Simulation summary

- HfZrO4 [No. 7], Sr substituting for Hf paired with Ta substituting for Hf, polar orthorhombic phase, Hf and Zr in alternate (001) planes, charge 0, spin 1/2, about C1 symmetry, nucleus: Ta with 7 O at 1.85 to 2.28 Å, part of the defect, 3.74 Å from the atom with the most spin: DFT-HSE06 (remark: transition-metal guests' couplings missed their lab check; this charge is never the stable one; the PAW potential made test molecules' isotropic parts too large; the isotropic part lacks core polarization; in a test radical the isotropic part was over 25% off the all-electron value) isotropic part a_iso of the ¹⁸¹Ta hyperfine tensor -0.33 MHz
- baddeleyite-type HfO2, Sn substituting for Hf paired with Ta substituting for Hf, charge 0, spin 1/2, about C1 symmetry, nucleus: Ta with 7 O at 1.92 to 2.21 Å, part of the defect, 3.45 Å from the atom with the most spin: PBEsol on HSE06 geometries (remark: transition-metal guests' couplings missed their lab check; this charge is never the stable one; much of the isotropic part may be the PAW potential's error; the PAW potential made test molecules' isotropic parts too large; the orbital term is left out, and may be large; the isotropic part lacks core polarization) isotropic part a_iso of the ¹⁸¹Ta hyperfine tensor -56.9 MHz